DFT results

r²SCAN+rVV10 run on Sr5CrN5 [C2/m] finished: volume = 21.1 Å³ per atom
HSE run on Hg2Cd2ZnTe5 [I-4m2] finished: theoretical least direct gap = 0.88 eV
r²SCAN run on AuCl2 (gold(I,III) chloride) [P-1] finished: electron-phonon coupling λ with 0.05 electrons per atom in r2SCAN = 0.333, logarithmic mean energy of the phonons that couple with 0.05 electrons per atom in r2SCAN = 7.5 meV, superconducting temperature by anisotropic theory with 0.05 electrons per atom in r2SCAN = 0.1 K, superconducting temperature with 0.05 electrons per atom in r2SCAN = 0.0 K
HSE run on Ag2ZnSiS4 [I-4] finished: theoretical least direct gap = 3.02 eV; vs measured: Ag2ZnSiS4 (monoclinic, Pc): band gap 3.28 eV (direct)